Within PBEsol on rescaled r2SCAN geometries, the V_C–He complex in C1 W1 [P6̄m2, hexagonal] (remark: not checked against measurements) is found to have a log10 of the vacancy concentration per host atom required to trap 50% of the He at 100 °C of -23.6, a log10 of the vacancy concentration per host atom required to trap 50% of the He at 400 °C of -13.7 and a log10 of the vacancy concentration per host atom required to trap 50% of the He at 800 °C of -9.1.